Si, substitutional In dopant (In_Si), charge 0, spin 1/2, about Cs symmetry, nucleus: Si with 4 Si at 2.35 to 2.36 Å, 3.72 Å from the atom with the most spin by PBEsol on HSE06 geometries (remark: the cell is far too small for this state; the isotropic part lacks core polarization) -> isotropic part of the ²⁹Si hyperfine tensor -4.25 MHz, anisotropic ²⁹Si hyperfine constant b (A∥ = a + 2b) -2.89 MHz